Calculated properties

Lu₃Y₁₃O₂₄ [P1, #1] by r²SCAN (remark: signs depend on the cell's orientation) → 21 component of the linear electro-optic tensor r -0.01 pm/V, 52 component of the linear electro-optic tensor r -0.01 pm/V, 61 component of the linear electro-optic tensor r 0.00 pm/V, 31 component of the linear electro-optic tensor r 0.00 pm/V, 63 component of the linear electro-optic tensor r 0.00 pm/V, 42 component of the linear electro-optic tensor r 0.00 pm/V
MgInGaO₄ [R3m, #160] by r²SCAN (remark: signs depend on the cell's orientation) → r33^ion -1.99 pm/V, r51^ion 0.29 pm/V, r22^ion 0.17 pm/V, r13^ion -0.51 pm/V